When SiTeO₄ [Cmmm] is calculated with PBE, the harmonic mean of the directional hole effective masses is 0.507 m0.

When Cu₂ScAlO₄ [C2/m] (-0.5% axial strain in the [010] direction) is calculated with r²SCAN (remark: doubtful), the harmonic mean of the directional hole effective masses is 5.291 m0.

We ran GFN1-xTB (tight binding) on AlB₅N₆ [P6̄2m] (-4.5% [11̄00] uniaxial strain, lateral dimensions fixed) (remark: doubtful) and found that its harmonic mean of the directional hole effective masses is 1.031 m0.

When In₃AlP₃As [P3m1] (+0.75% axial strain in the [0001] direction) is calculated with r²SCAN, the harmonic mean of the directional hole effective masses is 0.215 m0, the E_strain is 0.556 meV atom⁻¹ and the applied uniaxial stress (σ > 0 for tension) is 0.974 GPa.

We ran rSCAN on CaPbTi₂O₆ [P4/mmm] (remark: doubtful) and found that its harmonic mean of the directional hole effective masses is 1.389 m0.

When Hf₃TiO₈ [Immm] (+3% [100] uniaxial strain, lateral dimensions fixed) is calculated with PBEsol, the harmonic mean of the directional hole effective masses is 1.905 m0 and the applied uniaxial stress (σ > 0 for tension) is 13.53 GPa.

When Ag₂LiScBr₆ [Fm3̄m] (pressurized to 6 GPa) is calculated with PBE (remark: doubtful), the harmonic mean of the directional hole effective masses is 0.929 m0.

We ran PBEsol on cubic strontium tin oxide [Pm3̄m] (remark: doubtful) and found that its harmonic mean of the directional hole effective masses is 1.011 m0.